We ran r2SCAN shifted to the HSE06 gap on Li₂CaOsO₆ [P2₁/c] and found that its calculated optical absorption onset relative to Eg is 0.31 eV, its direct absorption edge (α = 10 μm⁻¹) is 2.44 eV, its absorption coefficient at 589 nm from direct transitions is 0.00 per μm and its photovoltaic efficiency limit of a 0.5 μm film from direct optical transitions is 13.8 %.

When Be₅Te₃Se₂ [I-4m2] is calculated with r2SCAN meta-GGA, the ⟨V_Bader⟩(Be) is 2.7 Å³, the ⟨V_Bader⟩(Te) is 40.5 Å³ and the ⟨V_Bader⟩(Se) is 34.3 Å³.

When La₂Ga₂Al₅ [P4/mmm] is calculated with r2SCAN meta-GGA, the La 5d projected DOS at the Fermi level (states/eV per La atom) is 0.36, the La 4f projected DOS at the Fermi level (states/eV per La atom) is 0.079, the Ga 4s projected DOS at the Fermi level (states/eV per Ga atom) is 0.032, the Ga 4p projected DOS at the Fermi level (states/eV per Ga atom) is 0.18 and the Al 3p projected DOS at the Fermi level (states/eV per Al atom) is 0.15.

When Hf₂AuC [R-3m] is calculated with r2SCAN meta-GGA, the density of electronic states at εF is 0.47 per eV per atom.